First-principles data

## one F atom replacing one O atom in amorphous In-Ga oxide (In:Ga atomic ratio 1:5), mean over sites
HSE06 + transition-state theory with r2SCAN prefactors results
remark: a learned potential made the glass; not checked against measurements; a lower hop is often missed; one hop doesn't show how mobile it is
log10 of the lowest-barrier hop's rate per second (charge +1, F moves to another place, at 100 °C): -5.8
log10 of the lowest-barrier hop's rate per second (charge +1, F moves to another place, at 250 °C): -0.4
log10 of the lowest-barrier hop's rate per second (charge +1, F moves to another place, at 400 °C): 2.6

## an O vacancy in amorphous In-Al oxide (In:Al = 2:1), mean over sites
HISS + transition-state theory with r2SCAN prefactors results
remark: a learned potential made the glass; not checked against measurements; leaves out hops that are too fast for the theory, which lowers the mean
log10 of the lowest-barrier hop's rate per second (charge +2, the vacancy moves, at 400 °C): 8.2